Simulation summary

MS1 gives a neutral Te vacancy (site 1 of 3) in W2Mo2S5Te3 (P3m1) (48-atom cell) a calculated gap between the highest occupied and lowest unoccupied levels of 0.000 eV.
DFT-HSE06 predicts that a neutral antimony monovacancy (VSb) (site 2 of 8) in triclinic InGa5Al2Sb8 (P1) (32-atom cell) has a calculated gap between the highest occupied and lowest unoccupied levels of 0.000 eV.
DFT-HSE06 gives a neutral gallium monovacancy (VGa) (site 2 of 2) in tetragonal InGa6AlN8 (P-4m2) (32-atom cell) a calculated gap between the highest occupied and lowest unoccupied levels of 0.941 eV, a total magnetic moment per cell of 3 Bohr magnetons and a maximum atom-resolved spin moment of 0.532 Bohr magnetons.
WC gives a neutral barium monovacancy (v_{Ba}) (10-fold site) in tetragonal Ba3VO5 (I4/mcm) (36-atom cell) a calculated gap between the highest occupied and lowest unoccupied levels of 0.000 eV.
PBEsol+SOC gives a bismuth-for-cobalt substitution (BiCo) in B20 CoSi (P213) (1 in 16) a calculated gap between the highest occupied and lowest unoccupied levels of 0.000 eV.
DFT-PBEsol gives a neutral Al interstitial in TaP (I41md) (36-atom cell) a calculated gap between the highest occupied and lowest unoccupied levels of 0.000 eV.
DFT-PBEsol gives a lead-for-indium substitution (PbIn) (site 2 of 3) in monoclinic In3Ga3B2As8 (Pm) (1 in 6) a calculated gap between the highest occupied and lowest unoccupied levels of 0.000 eV.
DFT-HSE06 predicts that Bi substituting for Sb in a sheet of SbSe2 (1 in 12) has a calculated gap between the highest occupied and lowest unoccupied levels of 0.000 eV.
DFT-PBEsol predicts that an arsenic-for-antimony substitution (AsSb) in MgAgAs-type LuPtSb (1 in 8) has a calculated gap between the highest occupied and lowest unoccupied levels of 0.000 eV.
r2SCANh gives a rubidium-for-barium substitution (RbBa) (site 2 of 2) in orthorhombic BaTiO3 (C2221) (1 in 6) a calculated gap between the highest occupied and lowest unoccupied levels of 1.662 eV, a total magnetic moment per cell of 1 Bohr magnetons and a maximum atom-resolved spin moment of 0.443 Bohr magnetons.
PBEsol+D3(BJ) gives a gallium-for-silicon substitution (GaSi) (next to 6 Ca and 3 Sr) in trigonal SrCaSi (P31m) (1 in 9) a calculated gap between the highest occupied and lowest unoccupied levels of 0.000 eV.
DFT-HSE06 gives Mo substituting for Y in fergusonite YNbO4 (C2/c) (1 in 4) a calculated gap between the highest occupied and lowest unoccupied levels of 2.538 eV and a total magnetic moment per cell of 3 Bohr magnetons.
DFT (LDA) gives B substituting for O (site 2 of 3) in WAlO4 (C2/m) (1 in 24) a calculated gap between the highest occupied and lowest unoccupied levels of 0.000 eV.
DFT-HSE06 gives a selenium-for-phosphorus substitution (SeP) in monoclinic Cs2PtP2 (C2/c) (1 in 12) a calculated gap between the highest occupied and lowest unoccupied levels of 1.060 eV, a total magnetic moment per cell of 1 Bohr magnetons and a maximum atom-resolved spin moment of 0.270 Bohr magnetons.
SOGGA11 gives monoclinic SnGe11Si2 (Cm) a calculated gap between the highest occupied and lowest unoccupied levels of 0.000 eV.
optB88-vdW gives In5GaP3As3 (Pm) a calculated gap between the highest occupied and lowest unoccupied levels of 0.017 eV.
DFT-HSE06 predicts that tetragonal Hg2STe (P-4m2) has a calculated gap between the highest occupied and lowest unoccupied levels of 0.000 eV.
WC gives a cadmium-for-silver substitution (CdAg) in monoclinic La2AgP2O (C2/m) (1 in 6) a calculated gap between the highest occupied and lowest unoccupied levels of 0.000 eV.
DFT (LDA) predicts that a neutral As vacancy (site 2 of 3) in In6P2As3Sb (C2) (36-atom cell) has a calculated gap between the highest occupied and lowest unoccupied levels of 0.000 eV.
TM gives a germanium-for-antimony substitution (GeSb) (site 4 of 4) in monoclinic CdIn4Sb4S (Cm) (1 in 12) a calculated gap between the highest occupied and lowest unoccupied levels of 0.000 eV.
SOGGA11-X gives a neutral fluorine interstitial (F_{i}) in monoclinic Cs2OsO2F4 (C2/m) (36-atom cell) a calculated gap between the highest occupied and lowest unoccupied levels of 2.185 eV, a total magnetic moment per cell of 1 Bohr magnetons and a maximum atom-resolved spin moment of 0.910 Bohr magnetons.
DFT-PBEsol gives Pd substituting for Li in ilmenite-type LiNbO3 (R-3) (1 in 8) a calculated gap between the highest occupied and lowest unoccupied levels of 0.000 eV.
HSE06+D3(BJ) gives a neutral selenium monovacancy (VSe) (3-fold site) in monoclinic Te3Se4 (C2/m) (35-atom cell) (remark: doubtful: the cells may differ in a second way, such as a distortion that only some of them made, so their differences needn't come from the stated change) a calculated gap between the highest occupied and lowest unoccupied levels of 0.000 eV.
DFT (LDA) gives neutral aluminum on the indium site (AlIn) (site 4 of 5) in trigonal In5AlN6 (P3m1) (36-atom cell) a calculated gap between the highest occupied and lowest unoccupied levels of 0.040 eV.
DFT-HSE06 predicts that a neutral phosphorus monovacancy (VP) (site 5 of 5) in rhombohedral InGa6P5As2 (R3m) (42-atom cell) has a calculated gap between the highest occupied and lowest unoccupied levels of 0.000 eV.
DFT-r2SCAN gives a tellurium-for-arsenic substitution (TeAs) (site 1 of 2) in monoclinic B5N3As2 (Cm) (1 in 6) a calculated gap between the highest occupied and lowest unoccupied levels of 0.000 eV.
WC predicts that tetragonal Ga2SnTe (I-42d) has a calculated gap between the highest occupied and lowest unoccupied levels of 0.044 eV.
optB86b-vdW predicts that a zinc-for-indium substitution (ZnIn) (site 1 of 2) in trigonal In2Al4N5As (P3m1) (1 in 6) has a calculated gap between the highest occupied and lowest unoccupied levels of 0.000 eV.
BEEF-vdW predicts that a neutral indium monovacancy (VIn) (site 2 of 5) in trigonal In5GaSe6 (P3m1) (36-atom cell) has a calculated gap between the highest occupied and lowest unoccupied levels of 0.000 eV.
r2SCAN+D3(BJ) predicts that Ru substituting for Sn in Ruddlesden-Popper Ba2SnO4 (I4/mmm) (1 in 5) has a calculated gap between the highest occupied and lowest unoccupied levels of 0.787 eV.
DFT-PBEsol gives a neutral Si vacancy (site 3 of 7) in Ge3Si13 (P1) (32-atom cell) a calculated gap between the highest occupied and lowest unoccupied levels of 0.000 eV.
DFT-PBEsol predicts that an arsenic-for-selenium substitution (AsSe) in tetragonal Cu2GaAlSe4 (I-42m) (1 in 16) has a calculated gap between the highest occupied and lowest unoccupied levels of 0.000 eV.